At the r2SCAN+rVV10 level, magnesium indium selenide (MgIn2Se4) (space group R-3m) (calculated at 300 K) shows a third-order anharmonic force in classically sampled thermal configurations as a percent of the harmonic force of 20, a percentage of the inverse lifetime of heat-carrying phonons due to four-phonon collisions of 15 and a 100 × κ_C/(κ_P + κ_C) of 2.

According to r2SCAN+rVV10, HgGa4As4Se (space group R3m) (at 600 K) has a third-order anharmonic force in classically sampled thermal configurations as a percent of the harmonic force of 25, a percentage of the inverse lifetime of heat-carrying phonons due to four-phonon collisions of 30 and a 100 × κ_C/(κ_P + κ_C) of 12.

According to DFT (r2SCAN), quartz-type boron phosphate (calculated at 600 K) has a third-order anharmonic force in classically sampled thermal configurations as a percent of the harmonic force of 17, a percentage of the inverse lifetime of heat-carrying phonons due to four-phonon collisions of 21 and a 100 × κ_C/(κ_P + κ_C) of 14.

At the DFT (r2SCAN) level, Na3BiMg2O6 (space group C2/m) (at 300 K) shows a third-order anharmonic force in classically sampled thermal configurations as a percent of the harmonic force of 16, a percentage of the inverse lifetime of heat-carrying phonons due to four-phonon collisions of 6 and a 100 × κ_C/(κ_P + κ_C) of 5.

At the DFT (r2SCAN) level, Mg2GaSbN4 (space group Pmn21) (calculated at 600 K) shows a third-order anharmonic force in classically sampled thermal configurations as a percent of the harmonic force of 21, a percentage of the inverse lifetime of heat-carrying phonons due to four-phonon collisions of 6 and a 100 × κ_C/(κ_P + κ_C) of 1.

According to DFT (r2SCAN), LuScO3 (space group P63cm) (at 300 K) has a third-order anharmonic force in classically sampled thermal configurations as a percent of the harmonic force of 15, a percentage of the inverse lifetime of heat-carrying phonons due to four-phonon collisions of 5 and a 100 × κ_C/(κ_P + κ_C) of 7.

At the DFT (r2SCAN) level, Y2CuP2O (space group C2/m) (calculated at 300 K) shows a third-order anharmonic force in classically sampled thermal configurations as a percent of the harmonic force of 17, a percentage of the inverse lifetime of heat-carrying phonons due to four-phonon collisions of 9 and a 100 × κ_C/(κ_P + κ_C) of 6.

At the DFT (r2SCAN) level, LaCu2O4 (space group C2/c) (calculated at 600 K) shows a third-order anharmonic force in classically sampled thermal configurations as a percent of the harmonic force of 24, a percentage of the inverse lifetime of heat-carrying phonons due to four-phonon collisions of 6 and a 100 × κ_C/(κ_P + κ_C) of 8.

According to DFT (r2SCAN), ordered BeTe0.6Se0.4 (space group I-4m2) (calculated at 600 K) has a third-order anharmonic force in classically sampled thermal configurations as a percent of the harmonic force of 23, a percentage of the inverse lifetime of heat-carrying phonons due to four-phonon collisions of 15 and a 100 × κ_C/(κ_P + κ_C) of 1.

At the DFT (r2SCAN) level, Zn3MnS4 (space group P3m1) (calculated at 300 K) shows a third-order anharmonic force in classically sampled thermal configurations as a percent of the harmonic force of 21, a percentage of the inverse lifetime of heat-carrying phonons due to four-phonon collisions of 23 and a 100 × κ_C/(κ_P + κ_C) of 1.

At the DFT (r2SCAN) level, type-I clathrate silicon (calculated at 300 K) shows a third-order anharmonic force in classically sampled thermal configurations as a percent of the harmonic force of 15, a percentage of the inverse lifetime of heat-carrying phonons due to four-phonon collisions of 5 and a 100 × κ_C/(κ_P + κ_C) of 1.

According to r2SCAN+rVV10, K2CaZrSe4 (space group P2/m) (at 300 K) has a third-order anharmonic force in classically sampled thermal configurations as a percent of the harmonic force of 21, a percentage of the inverse lifetime of heat-carrying phonons due to four-phonon collisions of 11 and a 100 × κ_C/(κ_P + κ_C) of 8.

According to r2SCAN+rVV10, NdSBr (space group P21/c) (calculated at 300 K) has a third-order anharmonic force in classically sampled thermal configurations as a percent of the harmonic force of 18, a percentage of the inverse lifetime of heat-carrying phonons due to four-phonon collisions of 8 and a 100 × κ_C/(κ_P + κ_C) of 7.

According to DFT (r2SCAN), Ta2Ir2InSb (space group I-42d) (calculated at 600 K) has a third-order anharmonic force in classically sampled thermal configurations as a percent of the harmonic force of 17, a percentage of the inverse lifetime of heat-carrying phonons due to four-phonon collisions of 7 and a 100 × κ_C/(κ_P + κ_C) of 5.

At the r2SCAN+rVV10 level, lanthanum diselenide (LaSe2) (space group P21/c) (calculated at 300 K) shows a third-order anharmonic force in classically sampled thermal configurations as a percent of the harmonic force of 16, a percentage of the inverse lifetime of heat-carrying phonons due to four-phonon collisions of 7 and a 100 × κ_C/(κ_P + κ_C) of 6.

According to DFT (r2SCAN), Cu2FeGeSe4 (space group I-42m) (calculated at 300 K) has a third-order anharmonic force in classically sampled thermal configurations as a percent of the harmonic force of 22, a percentage of the inverse lifetime of heat-carrying phonons due to four-phonon collisions of 14 and a 100 × κ_C/(κ_P + κ_C) of 2.

According to DFT (r2SCAN), ZnO (space group P63mc) (at 300 K) has a third-order anharmonic force in classically sampled thermal configurations as a percent of the harmonic force of 22, a percentage of the inverse lifetime of heat-carrying phonons due to four-phonon collisions of 13 and a 100 × κ_C/(κ_P + κ_C) of 1.

According to r2SCAN+rVV10, SrSnTe2 (space group R-3m) (calculated at 300 K) has a third-order anharmonic force in classically sampled thermal configurations as a percent of the harmonic force of 24, a percentage of the inverse lifetime of heat-carrying phonons due to four-phonon collisions of 23 and a 100 × κ_C/(κ_P + κ_C) of 11.

According to DFT (r2SCAN), europium hydride bromide (EuHBr) (space group P4/nmm) (calculated at 300 K) has a third-order anharmonic force in classically sampled thermal configurations as a percent of the harmonic force of 20, a percentage of the inverse lifetime of heat-carrying phonons due to four-phonon collisions of 18 and a 100 × κ_C/(κ_P + κ_C) of 3.

According to DFT (r2SCAN), Na4BeAlSi4O12Cl (space group I-4) (calculated at 600 K) has a third-order anharmonic force in classically sampled thermal configurations as a percent of the harmonic force of 21, a percentage of the inverse lifetime of heat-carrying phonons due to four-phonon collisions of 22 and a 100 × κ_C/(κ_P + κ_C) of 37.

According to DFT (r2SCAN), KLi6BiO6 (space group R-3m) (at 300 K) has a third-order anharmonic force in classically sampled thermal configurations as a percent of the harmonic force of 20, a percentage of the inverse lifetime of heat-carrying phonons due to four-phonon collisions of 13 and a 100 × κ_C/(κ_P + κ_C) of 7.

According to r2SCAN+rVV10, Mg3Te2Se (space group Cc) (calculated at 300 K) has a third-order anharmonic force in classically sampled thermal configurations as a percent of the harmonic force of 23, a percentage of the inverse lifetime of heat-carrying phonons due to four-phonon collisions of 15 and a 100 × κ_C/(κ_P + κ_C) of 1.

At the DFT (r2SCAN) level, LiInS2 (space group Pna21) (at 300 K) shows a third-order anharmonic force in classically sampled thermal configurations as a percent of the harmonic force of 22, a percentage of the inverse lifetime of heat-carrying phonons due to four-phonon collisions of 11 and a 100 × κ_C/(κ_P + κ_C) of 2.

At the DFT (r2SCAN) level, Zr2O(AsO4)2 (space group C2/m) (calculated at 600 K) shows a third-order anharmonic force in classically sampled thermal configurations as a percent of the harmonic force of 21, a percentage of the inverse lifetime of heat-carrying phonons due to four-phonon collisions of 36 and a 100 × κ_C/(κ_P + κ_C) of 39.

According to r2SCAN+U, SrMnSeO6 (space group P312) (at 300 K) has a third-order anharmonic force in classically sampled thermal configurations as a percent of the harmonic force of 12, a percentage of the inverse lifetime of heat-carrying phonons due to four-phonon collisions of 4 and a 100 × κ_C/(κ_P + κ_C) of 2.

According to r2SCAN+U, Bi3CoO7 (space group Ama2) (calculated at 300 K) has a third-order anharmonic force in classically sampled thermal configurations as a percent of the harmonic force of 15, a percentage of the inverse lifetime of heat-carrying phonons due to four-phonon collisions of 6 and a 100 × κ_C/(κ_P + κ_C) of 21.

According to DFT (r2SCAN), TmBi2O4Br (space group P4/mmm) (calculated at 600 K) has a third-order anharmonic force in classically sampled thermal configurations as a percent of the harmonic force of 21, a percentage of the inverse lifetime of heat-carrying phonons due to four-phonon collisions of 15 and a 100 × κ_C/(κ_P + κ_C) of 11.

According to DFT (r2SCAN), Y2HfS5 (space group Pnma) (calculated at 300 K) has a third-order anharmonic force in classically sampled thermal configurations as a percent of the harmonic force of 15, a percentage of the inverse lifetime of heat-carrying phonons due to four-phonon collisions of 3 and a 100 × κ_C/(κ_P + κ_C) of 9.

According to DFT (r2SCAN), LiMgAlF6 (space group P321) (calculated at 300 K) has a third-order anharmonic force in classically sampled thermal configurations as a percent of the harmonic force of 16, a percentage of the inverse lifetime of heat-carrying phonons due to four-phonon collisions of 6 and a 100 × κ_C/(κ_P + κ_C) of 15.

At the DFT (r2SCAN) level, TiGeO4 (space group I-4m2) (calculated at 300 K) shows a third-order anharmonic force in classically sampled thermal configurations as a percent of the harmonic force of 12, a percentage of the inverse lifetime of heat-carrying phonons due to four-phonon collisions of 4 and a 100 × κ_C/(κ_P + κ_C) of 2.

According to r2SCAN+rVV10, bismuth disulfide (BiS2) (space group C2/m) (calculated at 300 K) has a third-order anharmonic force in classically sampled thermal configurations as a percent of the harmonic force of 19, a percentage of the inverse lifetime of heat-carrying phonons due to four-phonon collisions of 12 and a 100 × κ_C/(κ_P + κ_C) of 12.

According to DFT (r2SCAN), Gd5As2O10I (space group C2/m) (calculated at 300 K) has a third-order anharmonic force in classically sampled thermal configurations as a percent of the harmonic force of 15, a percentage of the inverse lifetime of heat-carrying phonons due to four-phonon collisions of 9 and a 100 × κ_C/(κ_P + κ_C) of 15.